{"compound": "Mg2Hg2Pb3GeAs8", "space_group": "C2", "method": "r²SCAN", "mass per unit volume [g/cc]": 6.354, "mean nearest-neighbor separation [Å]": 2.583, "cell parameter a [Å]": 8.693, "b-axis lattice constant [Å]": 12.07, "c [Å]": 8.688, "lattice angle β of the conventional cell [degrees]": 90.02}
{"compound": "Mg2CuGaSe4", "space_group": "I-42m", "system": "Cl substituting for Se, 1 in 20", "method": "PET-OMat-S (machine-learned potential)", "substitution energy [eV]": -0.15}
{"compound": "CuMnBr6", "space_group": "C2/m", "system": "neutral Br vacancy (site 2 of 2), 24-atom cell, from the pure elements", "method": "PET-OMat-S (machine-learned potential)", "remark": "doubtful: it includes the strain energy of another functional's geometry", "formation energy [eV]": 0.27}
{"compound": "SrTeF6", "space_group": "C2/m, No. 12", "system": "(1 0 0) slab, 13.4 Å thick layer", "method": "TASK", "CBM depth below vacuum [eV]": 1.26}